[r2SCAN] In-Ga-O in the amorphous phase (In:Ga at. ratio 1:5), Ga atom (bonded to 4 O at 1.81 to 1.92 Å), pristine structure from quench run 3 (remark: such values missed their lab check; a learned potential made the glass): ⁷¹Ga QCC (C_Q) = -18.5 MHz, quadrupole asymmetry parameter η = 0.82
[LAK on r2SCAN geometries] Ga-Zn-O in the amorphous phase (Ga:Zn at. ratio 5:1), Ga atom (bonded to 5 O; 3.41 Å from the defect) at an O vacancy (charge 0; the missing O was bonded to 3 Ga; nearest metals Ga at 1.5 Å, Ga at 1.6 Å, Ga at 2.3 Å, Ga at 3.4 Å and Ga at 3.4 Å) (remark: such values missed their lab check; a learned potential made the glass): ⁷¹Ga QCC (C_Q) = 4.3 MHz
[HSE06 on r2SCAN geometries] In-Ga-O in the amorphous phase (In:Ga at. ratio 1:2), Ga atom (bonded to 4 O; 3.92 Å from the defect) at an O vacancy (charge 0; the missing O was bonded to 3 Ga; nearest metals Ga at 1.6 Å, Ga at 1.7 Å, Ga at 2.3 Å, Ga at 2.9 Å and Ga at 3.1 Å) (remark: such values missed their lab check; a learned potential made the glass): ⁷¹Ga QCC (C_Q) = -32.3 MHz
[HSE06 on r2SCAN geometries] a-InGaZnO (In:Ga:Zn = 2:3:1), Ga atom (bonded to 5 O at 1.89 to 2.13 Å), pristine structure from quench run 4 (remark: such values missed their lab check; a learned potential made the glass): ⁷¹Ga QCC (C_Q) = -11.6 MHz
[r2SCAN] amorphous In-Ga-Zn oxide (In:Ga:Zn = 1:4:1), Ga atom (bonded to 5 O at 1.88 to 2.00 Å), defect-free, quenched sample 8 (remark: such values missed their lab check; a learned potential made the glass): ⁷¹Ga QCC (C_Q) = 10.0 MHz, quadrupole asymmetry parameter η = 0.10
[HSE06 on r2SCAN geometries] glassy Ga2O3, Ga atom (bonded to 5 O at 1.81 to 2.02 Å), pristine structure from quench run 8 (remark: such values missed their lab check; a learned potential made the glass): ⁷¹Ga QCC (C_Q) = -27.3 MHz